4H-SiC (P63mc), Ag on Si's site, 4H polytype, charge +1, spin 1, on the hexagonal site of Si, about C1 symmetry, nucleus: C with 4 Si at 1.88 to 1.89 Å, 2.9 Å from the atom with the most spin, mean of 2 alike by HSE06 => principal ¹³C hyperfine coupling constant of smallest magnitude 4.40 MHz, ¹³C hyperfine tensor eigenvalue with the second-largest absolute value 4.52 MHz, largest-magnitude principal value of the ¹³C hyperfine tensor 10.8 MHz, core-polarization correction to the ¹³C Fermi-contact hyperfine coupling -2.13 MHz